DFT results

Pd(001)/GaN(101̄0) (wurtzite type) interface; r2SCAN+rVV10; equilibrium interface separation d_eq 1.95 angstrom